According to HSE06+BSE, cubic double perovskite Sr$_2$AlTaO$_6$ (-1.2% strain applied along the [001] axis) has a ground-state direct-exciton binding energy of 0.663 eV and an index of refraction n at a wavelength of 589 nm accounting for electron-hole attraction of 2.115.
According to PET-OMAD-S (machine-learned potential), the Y-Ag compound YAg$_2$ (I4/mmm, No. 139) has a lowest zone-center optical phonon frequency (negative if imaginary) of 109.6 1/cm.
At the rSCAN level, PbWF6 (Fm-3m) shows a computed electronic band gap of 0.0 eV.
According to r2SCAN meta-GGA, CsRbSb₂F₈ (C2) has a conduction-band effective mass of 1.33 m0.